r²SCAN+rVV10//rev-vdW-DF2 predicts that the reaction Ru(acac)* → Ru(CH3C(O)CHC(CH2)O)* + H* on Ru(0001) (acac: acetylacetonate) (remark: this method puts whole depositions too far uphill) has a surface reaction energy ΔE, each adsorbate in its own cell of -0.91 eV.
HSE06-D3(BJ)//r²SCAN+rVV10 predicts that the reaction Ru(C6H6)(chd) → Ru(C6H6)* + chd (Ru(C6H6)(chd) = (benzene)(1,3-cyclohexadiene)ruthenium) at a full inhibitor layer of acetic acid (bound by AcOH + OH* → C2H3O2* + H2O; 3.4 per nm²) on amorphous SiO₂ with 4.1×10¹⁴ OH/cm² (in-plane cell area 1.45 nm²) (remark: not checked against measurements; one patch of a glass that a learned potential made; the separated products may be too high; the slab has a lower form) has a reaction energy between isolated reactants and isolated products of 2.83 eV.
RPBE//rev-vdW-DF2 predicts that the dissociation of adsorbed HCl into adsorbed Cl and H on Mo(110) (remark: not checked against measurements) has a surface reaction energy ΔE, each adsorbate in its own cell of -2.27 eV.
rev-vdW-DF2//r²SCAN+rVV10 predicts that the reaction Hf(NMe2)4 → HfC8H24N4(H)* (in which the surface's O-H bond parts, with what it took from the surface in brackets; Hf(NMe2)4 = tetrakis(dimethylamido)hafnium) at a full inhibitor layer of acetylacetone (enol) (bound by Hacac + OH* → C5H7O2* + H2O; 3.3 per nm²), less one molecule per cell, on amorphous HfO₂ with 6.7×10¹⁴ OH/cm² (in-plane cell area 1.19 nm²) (remark: not checked against measurements; one patch of a glass that a learned potential made) has a reaction energy from the separated reactants to the adsorbed products of -0.46 eV.
r²SCAN+rVV10//rev-vdW-DF2 predicts that the WHCl₄ + H → WCl₄ + H₂ reaction with all species adsorbed on W(110) (remark: this method puts whole depositions too far uphill) has a surface reaction energy ΔE, each adsorbate in its own cell of 0.77 eV.
optB88-vdW//rev-vdW-DF2 predicts that the reaction MoOI2* → MoI2* + O* on Si-terminated hexagonal MoSi2(10-11) (remark: this method puts whole depositions too far uphill) has a surface reaction energy ΔE, each adsorbate in its own cell of 0.39 eV.
optB88-vdW//rev-vdW-DF2 gives the reaction cyclo[CH2CH2CH2CH2CHCH]* → cyclo[CH2CH2CH2CHCHCH]* + H* on Ir(211) (remark: not checked against measurements) a surface reaction energy ΔE, each adsorbate in its own cell of -0.91 eV.
rev-vdW-DF2 gives the conversion of SiN(CH₃)₂* + H* to HN(CH₃)₂* + Si* over IrSi(011) with Si termination (b the shortest axis, c the longest) (remark: not checked against measurements) a surface reaction energy ΔE, each adsorbate in its own cell of -0.10 eV.
ωB97M-V//r²SCAN+rVV10 predicts that the reaction NH2* + butanal → N=C4H8* + H2O on non-crystalline Si₃N₄ with 4.3 surface NH₂ and 4.3 surface NH per square nanometer (in-plane cell area 1.16 nm²) (remark: not checked against measurements; its edge-sharing tetrahedra may be unusually reactive; one patch of a glass that a learned potential made; the slab has a lower form) has a reaction energy from the separated reactants to the adsorbed products of -0.48 eV, a reaction energy between isolated reactants and isolated products of 0.07 eV and a product desorption energy of 0.55 eV.
r²SCAN on r²SCAN+rVV10 geometries predicts that the reaction Si-N + HBr → Si-Br + H-N of one molecule with one Si-N bond in a-SiN:H with 20 at.% H (Si₄₄N₆₂H₂₆ model) (minimum from a search over such bonds) (remark: the same calculation in r2SCAN+rVV10 missed its lab check on reaction energies; the glass is a bond-switching model; includes a lasting rearrangement of the glass) has a reaction energy ΔE referenced to the isolated molecule and the bare glass, negative if favorable of -0.90 eV.
optB88-vdW//r²SCAN+rVV10 gives the reaction Ru(C6H6)(chd) → RuC12H14(H)* (in which its Ru-C bond parts, with what it took from the surface in brackets; Ru(C6H6)(chd) = (benzene)(1,3-cyclohexadiene)ruthenium) on dimerized Si(100)-(2×1) surface saturated with one H atom per dimer atom (in-plane cell area 1.18 nm²) (remark: not checked against measurements) a reaction energy from the separated reactants to the adsorbed products of -0.68 eV.
RPBE//rev-vdW-DF2 predicts that the reaction C2H6* → 2 CH3* on Al/Ir-terminated IrAl(110) (remark: not checked against measurements) has a surface reaction energy ΔE, each adsorbate in its own cell of 0.64 eV.
r²SCAN+rVV10//rev-vdW-DF2 predicts that the reaction Al(EtCp)(CH3)* → Al(CH3)* + (EtCp)* on Al/Co-terminated CoAl(110) (remark: this method puts whole depositions too far uphill; the slab's lower magnetic state isn't used) has a surface reaction energy ΔE, each adsorbate in its own cell of 0.18 eV.
rev-vdW-DF2 gives the reaction C2H5* → CH3CH* + H* on Rh(211) (remark: not checked against measurements) a surface reaction energy ΔE, each adsorbate in its own cell of -0.20 eV.
RPBE//rev-vdW-DF2 gives the reaction C6H6* → CHCHCHCHCHCH* on Cu(111) (remark: not checked against measurements) a surface reaction energy ΔE, each adsorbate in its own cell of 2.53 eV.
r²SCAN+rVV10 predicts that the reaction [C6H6N]* + HfCl4 → Cl* + [C6H6N]HfCl3 at a full inhibitor layer of aniline (bound by aniline → C6H6N* + ½ H2; 4.5 per nm²) on bare TiN(100) (1.78 nm² cell) (remark: not checked against measurements; in the adsorbed product the ligand only bridges to the surface; other bonds change too) has a reaction energy from the separated reactants to the adsorbed products of 0.29 eV.
optB88-vdW//rev-vdW-DF2 gives CHCHCHC* dissociation into CCHCHC* and H* on the Si-terminated C49-TiSi₂(021) surface (a < c < b) (remark: not checked against measurements) a surface reaction energy ΔE, each adsorbate in its own cell of 0.01 eV.
RPBE//rev-vdW-DF2 gives the bond scission of adsorbed CH₂CNHCH₂ that gives CH₂CNHCH* and H* on cobalt (0001) (remark: not checked against measurements) a surface reaction energy ΔE, each adsorbate in its own cell of -0.06 eV.